{"compound": "TiCoSi", "space_group": "Pnma", "system": "neutral Co vacancy, Co-rich", "method": "DFT (r2SCAN)", "unrelaxed formation energy [eV]": 2.36, "change of net moment [μB]": -2.7}
{"compound": "ZrTe", "space_group": "P-6m2", "system": "neutral zirconium vacancy (V_Zr), Zr-rich", "method": "DFT (r2SCAN)", "unrelaxed formation energy [eV]": 2.08, "change of net moment [μB]": 0.0}